Computed values

Calculations on an As atom occupying a Se lattice site (AsSe) in Ag2SiSe3 (Cmc21) with the study of a defect (r²SCAN+rVV10, along one configuration coordinate) yield a room-temperature linewidth of the acceptor emission band of 0.18 eV.

Calculations on La24Ga7SbO48 (Cm) with PBEsol yield a total magnetic moment per atom of 0.0 Bohr magnetons per atom.

Calculations on Ag2InBS4 (I-4) with HSE06 yield a calculated Eg^dir of 2.41 eV, a ρ_calc of 4.81 g/cm3 and a decomposition energy ΔEd (compound minus competing phases) of 32 meV atom⁻¹.

With r²SCAN+rVV10, we obtain for wolframite-type manganese molybdate a largest atom-resolved magnetic moment of 3.93 μB, a net magnetization of 0.00 T and an E(lowest non-FM order) − E(FM) of -40 meV per magnetic atom.

With r²SCAN+rVV10, we obtain for a (0001) slab of Ra5Nb4O15 (P-3m1) a surface energy σ of 0.7 J m-2.

Calculations on HfTi2Ge (P42/n) with r2SCAN yield a heat of formation of -0.5 eV atom⁻¹.

Calculations on Cd2UO5 (C2/c) with HSE06 yield a bulk modulus K at the HSE06 level of 100 GPa, a shear modulus calculated with the HSE06 hybrid functional of 29 GPa and an E (HSE06) of 79 GPa.

With spin-polarised G0W0 from r²SCAN, we obtain for monoclinic lithium manganese(III) oxide (C2/m) (start: r²SCAN) an energy of the lowest unoccupied d state above the CBM (G0W0 from r2SCAN) of 0.00 eV.

Calculations on EuNiN (Pnma) with r2SCAN yield a largest atom-resolved magnetic moment of 6.52 μB, a net magnetization of 1.47 T and an absolute spin polarisation at the Fermi level of 99 %.

With r²SCAN+rVV10, we obtain for Ag2CdAlTe4 (I-42m) (no spin) a bulk elastic modulus of 47 GPa.

Calculations on BaSm2S4 (Pnma) with r²SCAN+rVV10 (remark: 4f moments left out) yield a total magnetic moment per atom of 0.0 Bohr magnetons per atom.

Calculations on Li2SrSnTe4 (I-42m) with r²SCAN+rVV10 yield a ρ_calc of 4.79 g/cm3, a decomposition energy ΔEd (compound minus competing phases) of 21 meV atom⁻¹ and a cohesion energy of 3.34 eV atom⁻¹.

With the study of adsorption in HSE06+D4 (starting from r²SCAN+rVV10's structures), we obtain for a (010) slab of AgCdGaTe3 (Cm) an energy of adsorption of oxygen from D4-corrected HSE06 of 1.70 eV, an energy of adsorption of sulfur from D4-corrected HSE06 of 0.34 eV and a HSE06-D4 adsorption energy of O relative to that of S of 1.359 eV.

With r2SCAN, we obtain for Ba2ZnTeO6 (Fm-3m) (remark: without LO-TO splitting) a maximum zone-center phonon frequency (no LO-TO splitting) of 704 cm^-1.

With the study of a defect in DD-RSH-CAM (with r²SCAN+rVV10's lattice and size correction), we obtain for H at an interstitial site (H(i)) in tritin octafluoride (P21/c) a DD-RSH-CAM acceptor transition level of the defect relative to the valence band maximum of 3.63 eV, a min(ET − EV, EC − ET) for the deepest defect level in DD-RSH-CAM of 2.80 eV, a Hi donor transition level below the CBM, calculated with DD-RSH-CAM of 2.80 eV and an E_f(H_i⁺) at the VBM (DD-RSH-CAM, relative to H2 gas) of -1.92 eV.

Calculations on MgPd2Si (Cmcm) with r2SCAN yield a shear modulus of 50 GPa and a Young modulus of 133 GPa.